In2AlGaO6 (space group Cm) by LDA -> electron effective mass 0.23 m0
HfZr3O8 (space group I-42m), neutral missing Zr atom (site 1 of 2), relative to the pure elements, supercell of 24 atoms by MACE-MPA-0 (machine-learned potential) -> formation energy 15.19 eV
hcp Cu (space group P63/mmc), neutral monovacancy, 36-atom simulation cell, +2% equibiaxial strain parallel to (0001) by PBEsol -> average outward relaxation of the first-neighbor shell around the defect -0.023 Å, largest displacement of a host atom 0.028 Å
SnPtSSe3 (space group Pm), sheet, 2 layers by PBE+D3(BJ) (remark: doubtful) -> electron effective mass 1.07 m0
Sr2Br2ClI (space group P3m1) by WC (remark: doubtful: it includes the strain energy of another functional's geometry) -> mixing enthalpy with respect to P-6m2 Sr2Br3I and P-6m2 Sr2Cl3I 9.328 meV/atom
CdTeMoO6 (space group P-421m), freestanding sheet, 2-layer stack by PET-OMat-S+D3(BJ) (machine-learned potential) -> energy of cleavage 0.55 J/m^2
KNO3 (space group R3m), (11-20) slab, 11.0-Å-thick slab by r2SCAN -> EA 2.91 eV
KAsF6 (space group R-3), (11-20) slab, 7.4-Å-thick slab by PBEsol -> ionization potential 9.61 eV